Calculated properties

When a free-standing (010) film of 6 cation layers cut from monoclinic (P21/c) HfO2 (with 1 HF taken up on each face per 26 Å² cell) is calculated with r2SCAN+rVV10 (remark: not checked against measurements; sensitive to the arrangement of H; the k-mesh can miss a band edge), the ionisation potential averaged over the two faces is 7.88 eV, the E_vac − E_CBM averaged over both faces is 3.15 eV and the theoretical VBM–CBM gap (counting any surface states) is 4.74 eV. We ran r2SCAN on interstitial C paired with interstitial H in cubic iridium (Ir) (Fm3̄m) (supercell of 108 sites, pair distance 4.08 Å, 1 shared host neighbour, C with 6 and H with 6 neighbouring Ir) (remark: not checked against measurements) and found that its binding energy Eb (positive values indicate an attractive interaction) is -0.119 eV. We ran ωB97M-V//ωB97X-D3(BJ) on gaseous Ge2⁺ (cation of: digermanium) and found that its GS spin multiplicity is 4. When gaseous CH2FCN (name: fluoroacetonitrile) is calculated with PBE0-D3(BJ)//ωB97X-D3(BJ), the vertical ionisation energy (VIE) is 12.55 eV and the AIE is 12.14 eV. We ran transition-state theory on r2SCAN+rVV10 with PBEsol's prefactor on a single Ru adatom at a square-microfacet (A-type) step on the Pt(111) surface (remark: this method missed its lab check on barriers; the adatom is metastable, as it's lower once it enters or rearranges the surface; the slab's magnetism may be an artefact) and found that its terrace hopping rate per path at 25 °C is 7.6e+08 s⁻¹, its terrace hopping rate per path at 100 °C is 4e+09 s⁻¹, its terrace hopping rate per path at 250 °C is 2.6e+10 s⁻¹ and its terrace hopping rate per path at 400 °C is 7.5e+10 s⁻¹. We ran PW6B95-D3(BJ)//ωB97X-D3(BJ) on the reactant complex of the gas-phase reaction Mo(MeCp)(CO)2(NO) + C6H5OH → Mo(OC6H5)(CO)2(NO) + MeCpH (singlet; second reactant: a molecular model of a phenolic hydroxyl; surface modeled: an oxidised carbon mask, or a resist; MeCpH: 1-methylcyclopentadiene) (remark: not checked against measurements) and found that its enthalpy minus the summed enthalpies of the isolated reactants, all at 298 K is -34.9 kJ/mol. We ran a collision-limit estimate on PBE0-D3(BJ) on the gas-phase reaction InCl2(NEt2) → InCl2 + NEt2 (remark: not checked against measurements) and found that its maximum possible log10 k∞ at 200 °C, k∞ in s⁻¹ is -4.4, its maximum possible log10 k∞ at 300 °C, k∞ in s⁻¹ is -0.3 and its maximum possible log10 k∞ at 400 °C, k∞ in s⁻¹ is 2.7. When an O atom (bonded to 3 Ga; 3.93 Å from the defect) at interstitial H (charge +1; as a hydroxyl; nearest metals In at 2.5 Å, Ga at 2.5 Å, In at 2.6 Å, Ga at 3.0 Å and Ga at 3.0 Å) in amorphous In-Ga-Zn oxide (In:Ga:Zn = 1:2:1) is calculated with LAK on r2SCAN geometries (remark: such values missed their lab check; a learned potential made the glass; includes a lasting rearrangement of the glass), the nuclear quadrupole coupling constant C_Q of ¹⁷O is 5.62 MHz. When a free pair of neutral phosphorus and thallium atoms (lowest state identified, spin-unrestricted SCF) is calculated with scalar-relativistic r2SCAN, the expectation value of the S² operator with the atoms 0.25 Å apart is 2.01, the expectation value of the S² operator with the atoms 0.3 Å apart is 0.00, the expectation value of the S² operator with the atoms 0.35 Å apart is 0.00, the expectation value of the S² operator with the atoms 0.4 Å apart is 2.00, the expectation value of the S² operator with the atoms 0.45 Å apart is 2.00 and the expectation value of the S² operator with the atoms 0.5 Å apart is 2.00. When the gas-phase dissociation GaHCl2⁺ → GaHCl + Cl⁺ is calculated with ωB97M-V//ωB97X-D3(BJ) (remark: not checked against measurements), the dissociation energy D_0 is 6.40 eV. We ran rev-vdW-DF2 on the surface dissociation step CH₃NH* + * → CH₂NH* + H* on N/Ti-terminated TiN(100) and found that its TS C···H distance (bond cleavage) is 2.27 Å, its ν_imag of the transition state (magnitude, slab frozen) is 64 1/cm, its net charge on the adsorbate at the saddle point (Bader partitioning) is -0.56 e and its zero-point vibrational energy correction to the forward reaction barrier is -0.11 eV. We ran ωB97M-V//ωB97X-D3(BJ) on gaseous Co(allyl)(CO) (name: (allyl)(carbonyl)cobalt) and found that its change in anion energy upon geometry optimization from the neutral structure is -0.44 eV. We ran r2SCAN ΔSCF on r2SCAN+rVV10 geometries on a surface Cu atom (bonded to 9 Cu, and to Cl of the adsorbate; 0.1 Å above the adsorbate-free surface's top heavy atom; one of 3 alike) beside the adsorbed product of the step MoO2Cl2 → MoO2Cl* + Cl* on bare Cu(111) surface (1.14 nm⁻² coverage) (remark: its lab check passed, but had no case like this; the product may have lower forms) and found that its Cu 2p3/2 core-level binding energy relative to EF (calibrated against one experimental peak) is 932.57 eV, its XPS chemical shift of Cu 2p3/2 from the substrate component is -0.23 eV, its initial-state contribution to the substrate-referenced copper 2p3/2 binding-energy shift is -0.34 eV and its Cu 2p3/2 XPS shift due to final-state effects, measured from the substrate's own peak is 0.11 eV. When In on C's site in 4H-SiC (P63mc) (4H polytype, hexagonal (h) C site, charge -1) is calculated with HSE06 (remark: from a small supercell, whose images affect the defect strongly), the on-site IFC of In (softest axis) is 24.3 eV/Å², the middle eigenvalue of the on-site force-constant matrix of In is 25.9 eV/Å² and the maximum principal value of the onsite force-constant tensor Φii of the indium atom is 25.9 eV/Å². When an O atom (neighbours Ga at 1.80 Å (which has 4 O), Ga at 1.83 Å (4 O), In at 2.17 Å (6 O)) in amorphous InGaZnO_x (In/Ga/Zn molar ratio 4/2/3) (quenched sample no. 2, free of defects, convolved with a 1 eV broadening function, energies calibrated on the observed peak of ZnO) is calculated with LAK with a full core hole on r2SCAN geometries (remark: such values missed their lab check; a learned potential made the glass), the X-ray absorption onset E_onset at the O K edge (0.25 Mb criterion) is 532.76 eV, the normalized first moment of the O K-edge XAS spectrum over 528–548 eV is 538.86 eV, the O K-edge NEXAFS peak position (1st of 3) is 534.7 eV, the position of the 2nd of 3 oxygen K-edge absorption peaks is 538.4 eV and the O K-edge absorption peak energy (3rd of 3 peaks) is 546.8 eV. When the gas-phase dissociation InFI⁺ → InF⁺ + I is calculated with ωB97M-V//ωB97X-D3(BJ) (remark: not checked against measurements), the dissociation energy D_0 is 2.64 eV. When the gas-phase dissociative ionization e⁻ + C6H5F → C6H4F (SMILES Fc1[c]cccc1) + H⁺ + 2 e⁻ (parent molecule: fluorobenzene) is calculated with B2GP-PLYP-D3(BJ)//ωB97X-D3(BJ) (remark: this method's mean absolute error is over its lab check's limit), the 0 K thermochemical threshold energy is 18.47 eV. When one C atom replacing one Al atom 4.0 Å under the Al-terminated (110) face of Al₃Ta (carbon relaxes away from the ideal site) is calculated with rev-vdW-DF2, the C height above the topmost atoms of the clean surface is -2.62 Å, the deviation of the carbon atom from the regular lattice position is 1.83 Å, the r(C–nearest Ta) is 2.03 Å, the r(C–nearest Al) is 2.11 Å, the Bader charge on C is -2.24 e and the largest shift in a host atom's position is 0.22 Å. When the vacancy–H complex (V_O–Hᵢ) in cubic red copper oxide (Cu₂O) (Pn3̄m) (charge -1, atom: O with 4 Cu at 1.82 to 1.89 Å, 2.5 Å from the defect) is calculated with HSE06 ΔSCF on r2SCAN geometries (remark: such values missed their lab check; less sure, as charge may have moved towards the hole), the O 1s core-level shift relative to the perfect crystal is -1.02 eV. When an O atom (bonded to 3 In; 3.26 Å from the defect) at interstitial H (charge +1; as a hydroxyl; nearest metals Ga at 2.4 Å, In at 2.7 Å, Ga at 2.8 Å, Ga at 3.0 Å and In at 3.2 Å) in indium gallium oxide (amorphous, 2 In per 1 Ga) is calculated with HSE06 on r2SCAN geometries (remark: such values missed their lab check; a learned potential made the glass), the nuclear quadrupole coupling constant C_Q of ¹⁷O is 4.67 MHz. We ran optB88-vdW//rev-vdW-DF2 on H transfer to the surface, BH₂OC(CH₃)(CHC(CH₃)(O))* → BHOC(CH₃)(CHC(CH₃)(O))* + H*, on Mo(321) (remark: the same calculation in rev-vdW-DF2 missed its lab check) and found that its forward barrier Ea,fwd, referenced to the adsorbed reactant is 0.20 eV and its transition-state energy referenced to the vapor-phase reactant is -3.15 eV. We ran PBEsol on the Cu_n cluster (n = 2) adsorbed on a 1T-phase PtSe₂ monolayer (no chemical reaction with the support) (remark: the same calculation in r2SCAN+rVV10 missed its lab check) and found that its energy of the heaped or upright form less the flat-lying form is 0.53 eV. We ran rev-vdW-DF2//r2SCAN+rVV10 on the etch step (*O)SiF3 + HF(g) + H2O(g) → *OH + H2O(g) + SiF4(g) (HF breaking the last Si-O back bond, with H2O as the proton's relay; once the site has reacted with 2 HF) on amorphous SiO₂ with a surface OH concentration of 4.1 × 10¹⁴ cm⁻² (Si site with initial d(Si–F) = 1.56, 1.57, 1.57 Å and d(Si–O) = 1.60 Å, 1.45 nm² supercell) (remark: not checked against measurements; one patch of a glass that a learned potential made; one site of one small amorphous model; the surface is metastable, as it has a lower form) and found that its coadsorption energy of the two molecules before reaction (negative = bound) is -1.08 eV, its reaction energy from the separated reactants to the separated products is -0.26 eV, its reaction energy from the separated reactants to the adsorbed products, before desorption is -0.78 eV and its combined desorption energy of the two gas-phase products is 0.52 eV. We ran r2SCAN+rVV10 on Pbcn-phase Hf₀.₅Zr₀.₅O₂ with Lu and Ta substituting 3.12% and 3.12% of the cations, respectively (stress-free, Hf₁₅Zr₁₅LuTaO₆₄ SQS supercell, one configuration) (remark: not checked against measurements) and found that its energy difference from the polar Pca2_1 phase, E − E(Pca2_1) is 82.2 meV per formula unit.